Calculated properties

The reaction O-SiH(NMe2)2* → O-SiH(NMeCH2)* + HNMe2 (hydrogen transfer between ligands; following O-H* + SiH(NMe2)3 → O-SiH(NMe2)2* + HNMe2; the grafted Si is bonded to one O of the surface) on α-cristobalite SiO2(101) terminated by 4.9 non-geminal single silanol groups per nm² (1.63 nm² supercell) was studied in transition-state theory on HSE06-D3(BJ)//r2SCAN+rVV10 (remark: not checked against measurements; a lower path may exist), where its log10 k (k in s⁻¹) at 100 °C equals -21.1, its log10 k (k in s⁻¹) at 200 °C equals -14.0, its log10 k (k in s⁻¹) at 300 °C equals -9.4 and its log10 k (k in s⁻¹) at 400 °C equals -6.1.

The etch step (*Si)3Si(CH3) + HF(g) + H2O(g) → (*Si)2SiF(CH3) + *SiH + H2O(g) (HF breaking the Si-Si back bond, with H2O as the proton's relay) on Si(111), with one CH3 on each top Si atom (1.15 nm² cell) was studied in transition-state theory on rev-vdW-DF2//r2SCAN+rVV10 (remark: r2SCAN+rVV10 missed its lab check on barriers), where its log10 of the rate constant in s⁻¹ for reaction from the adsorbed state at 25 °C equals -38.3, its log10 of the rate constant in s⁻¹ for reaction from the adsorbed state at 250 °C equals -17.8 and its log10 of the rate constant in s⁻¹ for reaction from the adsorbed state at 600 °C equals -7.0.